PBE run on layered lithium niobite, neutral O vacancy (VO), 32-atom simulation cell finished: theoretical largest Eg near the Fermi energy = 1.138 eV, theoretical energy gap between occupied and unoccupied states = 1.138 eV
LDA run on ordered W0.5Mo0.5S0.5Te1.5 in No. 156 finished: theoretical largest Eg near the Fermi energy = 0.217 eV, theoretical energy gap between occupied and unoccupied states = 0.217 eV